r²SCAN run on a-InGaZnO4 (cooling rate 270 K/ps), Ga atom (bonded to 4 O; 2.83 Å from the defect) at interstitial H (charge -1; as a hydroxyl; nearest metals Ga at 2.3 Å, Ga at 2.8 Å, In at 3.3 Å, In at 3.3 Å and In at 3.6 Å) (remark: such values missed their lab check; a learned potential made the glass; metals trap two of the electrons, and in HSE06 such forms are almost never as stable as charge +1) finished: C_Q(⁷¹Ga) = 31.3 MHz, ηQ = 0.43